First-principles data

[HSE06+BSE] h-MgO (P63/mmc), under an applied pressure of 4 GPa: refractive index n at 589 nm with electron-hole interaction = 1.785 [measured: MgO (Fm-3m) at ambient pressure: refractive index = 1.736 (mean index)]
[HSE06+BSE] Ga4MgO7 (C2/c): refractive index n at 589 nm with electron-hole interaction = 1.897
[HSE06+BSE] GaAl3O6 (Pc): refractive index n at 589 nm with electron-hole interaction = 1.919
[HSE06+BSE] wurtzite MgSe, (11-20) in-plane biaxial strain of -0.75%: refractive index n at 589 nm with electron-hole interaction = 2.435 [measured: unstrained MgSe (rock salt, Fm-3m): refractive index = 2.44 (at 589 nm)]
[G0W0+BSE] AlGa2N3 (P3m1), under an applied pressure of 5 GPa: refractive index n at 589 nm with electron-hole interaction = 2.216
[HSE06+BSE] LiRbBr2 (Immm): refractive index n at 589 nm with electron-hole interaction = 1.819
[G0W0+BSE] Al2ZnSiO6 (R3): refractive index n at 589 nm with electron-hole interaction = 1.804
[HSE06+BSE] PbK2GeBr6 (R3), under an applied pressure of 6 GPa: refractive index n at 589 nm with electron-hole interaction = 2.702
[HSE06+BSE] SbAlO2S (P4mm): refractive index n at 589 nm with electron-hole interaction = 3.085
[HSE06+BSE] rock-salt CaO (Fm-3m): refractive index n at 589 nm with electron-hole interaction = 1.961 [measured: refractive index = 1.837 (single crystal, at 589 nm, 298 K)]
[HSE06+BSE] SnHfO4 (I41/amd): refractive index n at 589 nm with electron-hole interaction = 2.145
[HSE06+BSE] wurtzite GaN: refractive index n at 589 nm with electron-hole interaction = 2.460 [measured: refractive index = 2.33 (wurtzite, visible range)]
[HSE06+BSE] Al2CaO4 (P21/m), (001) in-plane biaxial strain of -1.6%: refractive index n at 589 nm with electron-hole interaction = 1.834 [measured: unstrained Al2CaO4 (P21/c): refractive index = 1.643 (at 589 nm, single value)]
[HSE06+BSE] Xe (P63/mmc), under an applied pressure of 4.5 GPa: refractive index n at 589 nm with electron-hole interaction = 1.903 [measured: Xe (solid, Fm-3m) at ambient pressure: refractive index = 1.485 (at 589 nm, 80 K)]
[HSE06+BSE] zinc-blende AlAs (F-43m), -1.5% uniaxial strain along [110]: refractive index n at 589 nm with electron-hole interaction = 3.416 [measured: unstrained AlAs (F-43m): refractive index = 3.1 (at 676.6 nm)]
[HSE06+BSE] ZrHfGe2O8 (I-4m2), (100) in-plane biaxial strain of -1.5%: refractive index n at 589 nm with electron-hole interaction = 2.069
[HSE06+BSE] BeZnSe2 (P-4m2), -1% uniaxial strain along [001]: refractive index n at 589 nm with electron-hole interaction = 2.735
[HSE06+BSE] wurtzite MgTe, +4.5% shear deformation between [11-20] and [1-100]: refractive index n at 589 nm with electron-hole interaction = 2.747
[G0W0+BSE] tetragonal perovskite TiPbO3, (110) in-plane biaxial strain of -1%: refractive index n at 589 nm with electron-hole interaction = 2.429 [measured: unstrained TiPbO3 (tetragonal, P4mm): refractive index = 2.75 (at 589 nm)]
[HSE06+BSE] BAs (R-3m): refractive index n at 589 nm with electron-hole interaction = 3.578 [measured: BAs (zincblende, F-43m): refractive index = 3.04 (at 908 nm)]
[HSE06+BSE] Al2MgGeO6 (R3), using the MgAl2SnO6 cell parameters: refractive index n at 589 nm with electron-hole interaction = 1.930
[HSE06+BSE] AgPbBr3 (Pm): refractive index n at 589 nm with electron-hole interaction = 2.381
[HSE06+BSE] Al2BiLaO6 (R3): refractive index n at 589 nm with electron-hole interaction = 2.377
[G0W0+BSE] MgBaO2 (P4/nmm): refractive index n at 589 nm with electron-hole interaction = 2.043
[G0W0+BSE] CdMgS2 (R3m), +1% uniaxial strain parallel to [0001]: refractive index n at 589 nm with electron-hole interaction = 2.326
[HSE06+BSE] ZnMg3O4 (Pmmm), under an applied pressure of 16 GPa: refractive index n at 589 nm with electron-hole interaction = 1.869
[HSE06+BSE] irarsite (IrAsS) (P213): refractive index n at 589 nm with electron-hole interaction = 4.066
[HSE06+BSE] ZnCN2 (R-3m), -2.4% biaxial strain in the (11-20) plane: refractive index n at 589 nm with electron-hole interaction = 2.257
[HSE06+BSE] AlGaN2 (P3m1), 4 + 4 superlattice: refractive index n at 589 nm with electron-hole interaction = 2.230
[HSE06+BSE] ZnMg5O6 (P4/mmm), +3% (001) biaxial strain, out-of-plane dimension fixed: refractive index n at 589 nm with electron-hole interaction = 1.898
[HSE06+BSE] c-BP, -2.4% uniaxial strain parallel to [001]: refractive index n at 589 nm with electron-hole interaction = 3.221 [measured: unstrained BP (F-43m): refractive index = 3.251 (at 500 nm, 298 K)]
[HSE06+BSE] Li3NaSe2 (P-4m2): refractive index n at 589 nm with electron-hole interaction = 2.368